Zr3Rh2IrBi3 [P3m1] | r2SCAN+rVV10 | formation energy: -0.82 eV/atom
Mg2Hg2In [I4mm] | r2SCAN meta-GGA | formation energy: -0.14 eV/atom
NaSnP [P6_3mc] | rev-vdW-DF2 | formation energy: -0.31 eV/atom
AlTeBr3Cl4 [P213] | r2SCAN+D4 | formation energy: -1.08 eV/atom
AuOBr [C2/c] | r2SCAN+D4 | formation energy: -0.12 eV/atom
K3Au2Tl3 [P-62m] | r2SCAN+rVV10 | formation energy: -0.14 eV/atom
LiLaTe2 [R-3m] | r2SCAN+rVV10 | formation energy: -1.59 eV/atom
Mn2AgHg [Fm-3m] | r2SCAN meta-GGA | formation energy: 0.04 eV/atom
AcPdSn [Pnma] | r2SCAN meta-GGA | formation energy: -0.90 eV/atom
CsDySiS4 [P2_12_12_1] | r2SCAN meta-GGA | formation energy: -1.68 eV/atom
NaLiTeO4 [P2/m] | r2SCAN meta-GGA | formation energy: -1.57 eV/atom
SrAuGeH [P3m1] | r2SCAN meta-GGA | formation energy: -0.59 eV/atom